{"formula": "t-Hf0.5Zr0.5O2 (101) slab in vacuum (P42/nmc, 6 cation layers)", "case": "indexed on a 3.6 × 3.6 × 5.2 Å cell, Hf and Zr in alternate planes, bare, doped with 1 Ce for Hf per 45 Å² cell, dopants in the middle layers", "xc": "r2SCAN+rVV10", "remark": "not checked against measurements", "mean effective coordination number (ECoN) of Ce": 7.8, "average Ce bond length [Å]": 2.307, "mean Ce Bader charge [e]": 2.40, "mean Δ(bond vector) far from dopants [Å]": 0.06}